Within HSE06+D3, triclinic mercury gallium bromide HgGaBr4 (P-1, #2) (+4.5% isotropic strain within the (001) plane) is found to have a computed energy gap of 3.48 eV.
cubic MnCo2In intermetallic (Fm-3m, #225) was studied in HSE (remark: doubtful), where its longitudinal wave velocity of the polycrystalline aggregate equals 4.634 km/s, its isotropic aggregate V_S equals 2.751 km/s and its Debye temperature (elastic) equals 364.1 K.
Within r²SCAN, trigonal ordered Hg0.375Zn0.625S0.625Se0.375 (P3m1, #156) (-0.5% isotropic strain within the (0001) plane) is found to have a lattice parameter a of 3.971 Å, a c lattice constant of 26.80 Å, a calculated density of 6.015 g/cm3, a mean nearest-neighbor separation of 2.412 Å, a shortest bond length from Zn to its first coordination sphere of 2.319 Å and a largest Zn–ligand distance in the first coordination shell of 2.450 Å.
Within r²SCAN, tetragonal cadmium mercury titanium selenide CdHgTiSe4 (I-4, #82) is found to have a computed energy gap of 1.05 eV.
Within r²SCAN, rhombohedral aluminum carbide Al13C2 (R-3m, #166) is found to have a heat of formation of 0.19 eV per atom.
Within rev-vdW-DF2, rhombohedral copper molybdenum chloride Cu2MoCl6 (R-3, #148) is found to have an electronic density of states near the Fermi level (within about 0.2 eV) of 0.486 states/eV per atom, a spin polarization near the Fermi level of 99.99 % and a largest local spin magnetic moment μ_spin of 1.749 μB.
Within WC, CrC (Fm-3m) (-3% biaxial strain in the (001) plane, other dimensions held) is found to have a total magnetic moment per atom of 0.00 μ_B/atom.
Within rVV10, trigonal ordered TiSe1.2Te0.8 (P-3m1, #164) is found to have a cell volume per atom of 24.8 Å3/atom.